indium phosphide, P-site vacancy paired with a Mg dopant on an In site, charge 0 / r²SCAN (remark: such values missed their lab check, which had only other elements; one k-point can split like atoms by about 0.3 eV) / initial-state In 3d BE shift vs. the perfect crystal (avg. of 2 atoms, 2.9 Å from defect center) 0.45 eV / initial-state P 2p ΔBE referenced to the defect-free host (1 atom, distance to defect center 3.1 Å, algebraic minimum over 2 nonequivalent sites at that distance) -0.44 eV / initial-state P 2p core-level binding energy shift relative to the pristine crystal, averaged over 2 atoms at 3.1 Å from the defect center (higher value of 2 inequivalent site types at that distance) -0.38 eV / initial-state In 3d core-level shift ΔE_B with respect to the perfect crystal for the atom at 3.6 Å from the defect centre 0.74 eV / initial-state P 2p BE shift vs. the perfect crystal (avg. of 2 atoms, 4.2 Å from defect center) 0.09 eV / initial-state P 2p BE shift vs. the perfect crystal (avg. of 2 atoms, 4.3 Å from defect center) -0.08 eV